Calculated properties

Formula, Symmetry, Case, Functional, Theoretical band-gap energy [eV], measured
CO3Pb, Pnma, -, PBE0@PBE, 5.1, band gap = 4.4 eV
B1 ClRb, -, in the KCl lattice, HSE06@PBE, 6.6, unstrained ClRb (Fm-3m): band gap = 8.29 eV
ordered Hf0.5Ti0.5N, P4/mmm, -1.6% strain applied along the [110] axis, DFT (PBE), 0.0, -
Al2B2N3Sb, Amm2, under 8 GPa, DFT (PBEsol), 0.0, -
AlN, -, -1.5% strain applied along the [11-20] axis, revPBE+D3, 4.3, "unstrained AlN (hexagonal, P63mc): band gap = 6.0 eV"
HfZrSiGe, Pm, -, DFT-LDA, 0.0, -
AuCu3-type Pt3Y, -, -, DFT (PBE), 0.0, -
CuS2Ta, P6_3mc, "ε_biax = +3% in the (0001) plane, all other strains zero", DFT-LDA, 0.0, -
ordered Ga0.5Al0.5As0.25Sb0.75, Pm, -, DFT (PBEsol), 0.2, -
GeSb3ScSnTe8, Pm, -, DFT (r2SCAN), 0.0, -
CoNi3Si8, Pm-3m, "ε_biax = +1.6% in the (110) plane, all other strains zero", DFT (PBEsol), 0.0, -
ordered Si0.25Sn0.5Ge0.25O2, Cmm2, -, TASK, 3.2, -